DFT results

C6H12N2O8S2 (P-1) by r2SCAN+rVV10 -> ΔEf -0.69 eV atom⁻¹
TaRu2Pd (P4/mmm) by r²SCAN -> ΔEf -0.29 eV atom⁻¹
Y4IrSe2 (Cmcm) by r2SCAN+rVV10 -> ΔEf -1.43 eV atom⁻¹
C₁₇H₁₃ClO₆ (P1̄) by r2SCAN+rVV10 -> ΔEf -0.35 eV atom⁻¹
NbOCl₂ (niobium oxide dichloride) (C2) by r2SCAN+rVV10 -> ΔEf -2.13 eV atom⁻¹; vs measured: formation enthalpy = -774 kJ/mol (298 K)
Nb₂Cr₃Ir (P6₃/mmc) by r²SCAN -> ΔEf -0.11 eV atom⁻¹
Ta₂NbWCo₂ (Fmm2) by r²SCAN -> ΔEf -0.08 eV atom⁻¹
La₄RhPt (P2₁/m) by r²SCAN -> ΔEf -0.73 eV atom⁻¹
Zr3Fe (Pnma) by r²SCAN -> ΔEf 0.04 eV atom⁻¹
Rb₂KNp₂O₇ (P1̄) by r2SCAN+U -> ΔEf -2.75 eV atom⁻¹
Ca2ZnN (Cmcm) by r²SCAN -> ΔEf -0.66 eV atom⁻¹
Bi₁₄MoO₂₄ (P1) by r²SCAN -> ΔEf -1.39 eV atom⁻¹